- P4/nmm PbBrF(001)/P6_3/mmc InGaO3(11-20): r2SCAN+rVV10 ideal work of separation 0.51 J/m2, shortest film–substrate distance 2.77 Å, interfacial dipole -0.38 eV
- La0.7Sr0.3O1.35/4H-SiC heterojunction: r2SCAN (remark: a learned potential made the glass) insulator density 5.255 g/cm3, ε∞ of the gate dielectric 3.734
- Fd-3m Pd13Te3(100)/P4_2/mnm TiO2(100): r2SCAN+rVV10 shortest film–substrate distance 2.16 Å, interfacial dipole -0.76 eV
- Zr3In on amorphous Al2O3: r2SCAN (remark: a learned potential made the glass; this method failed a lab check: effective work function on HfO₂) Φm,eff 3.705 eV
- Pnma CoB(001)/Pca2_1 ZrO2(100): r2SCAN+rVV10 shortest film–substrate distance 1.39 Å, interfacial dipole 0.17 eV
- Fm-3m Cu(100)/Fm-3m VN(100): r2SCAN+rVV10 ideal work of separation 1.86 J/m2, shortest film–substrate distance 2.07 Å, contact potential 0.90 eV
- P4/nmm LaOF(100)/Pbam Ca2SnO4(010): r2SCAN+rVV10 ideal work of separation 1.94 J/m2, shortest film–substrate distance 1.99 Å, interfacial dipole -1.51 eV
- Cmce Ga(100)/Pna2_1 BeSiN2(010): r2SCAN+rVV10 (remark: this method failed a lab check: work of separation) ideal work of separation 1.30 J/m2
- I4_1/a BaMoO4(101) grown on P-1 CaGe2O5(10-1): r2SCAN+rVV10 with HSE06 band edges VBO (BaMoO4 − CaGe2O5) -1.23 eV, CBO (BaMoO4 − CaGe2O5) -0.38 eV
- B in place of Ge at the interface of NiGe(101) on Ge(111), 1.79×10¹⁴ per cm²: r2SCAN (remark: the Fermi level reaches a band edge; an idealized interface; this method failed its lab check) change in the conduction-band Schottky barrier with dopant segregation (doped − undoped) 0.15 eV
- Ni(001) on ZnF2(110) (rutile structure): r2SCAN+rVV10 with HSE06 band edges n-type barrier height 1.79 eV
- P6_3/mmc Tc(10-11)/Pmmn Cu3Al(001): r2SCAN+rVV10 ideal work of separation 4.15 J/m2, shortest film–substrate distance 2.50 Å, contact potential 0.36 eV
- monolayer SnSe2 on Co(10-10): r2SCAN+rVV10 with HSE06 band edges (remark: the sheet didn't stay whole; this method failed a lab check: a barrier's change between two contacts, against spectra) n-type barrier height 0.427 eV, p-type barrier height 1.008 eV
- F-43m InP(110)/P-4m2 AlGaAs2(100) [zincblende (110)], coincidence cell 3: r2SCAN+rVV10 work of separation W_sep 1.05 J/m2, shortest cross-interface distance d_min 2.34 Å, interfacial dipole -0.05 eV
- I4_1/amd TiO2(112)/Fd-3m Si(100): r2SCAN+rVV10 ideal work of separation 1.38 J/m2, shortest film–substrate distance 1.70 Å, interfacial dipole 0.13 eV
- R-3c LaAlO3(01-12)/Im-3m Ta(100): r2SCAN+rVV10 (remark: this method missed its lab check) ion-clamped dielectric constant of the film perpendicular to its plane 4.44
- Pb(001) on SnO(001) (litharge structure): r2SCAN+rVV10 (remark: this method failed a lab check: a work of adhesion's change between two substrates) ideal work of separation 0.28 J/m2, interfacial work of adhesion (bounded above by 2γ of the metal) 0.28 J/m2, Young–Dupré contact angle 114 degrees
- Cmcm HfSi2(001) on R3m InGaZnO4(11-20): r2SCAN+rVV10 with HSE06 band edges (remark: this method failed a lab check: a barrier's change between two metals on one substrate) n-type barrier height -0.01 eV, p-type barrier height 2.99 eV
- Ru(0001)/La2O3(0001) interface: r2SCAN+rVV10 with HSE06 band edges n-type barrier height 2.29 eV
- Cm AlGa3N4(010) [wurtzite (11-20)]/Cmcm Ta3N5(110): r2SCAN+rVV10 ideal work of separation 1.78 J/m2, shortest film–substrate distance 1.87 Å, interfacial dipole 0.37 eV
- HfRh3/N-terminated diamond(100): r2SCAN specific interface energy γi 2.91 J/m2
- Al(001) on MgTiO3(10−14) (ilmenite structure): r2SCAN+rVV10 (remark: this method failed its lab check) ideal work of separation 1.07 J/m2, interfacial work of adhesion (bounded above by 2γ of the metal) 1.07 J/m2, Young–Dupré contact angle 96 degrees
- PtSi on Si(110), with segregated Ir: r2SCAN with HSE06 band edges (remark: this method failed its lab check) n-type barrier height 0.72 eV, p-type barrier height 0.40 eV
- Sb(0001)/BaO-terminated BaTiO3(001) interface: r2SCAN+rVV10 (remark: this method failed a lab check: a work of adhesion's change between two substrates) ideal work of separation 0.38 J/m2, interfacial work of adhesion (bounded above by 2γ of the metal) 0.38 J/m2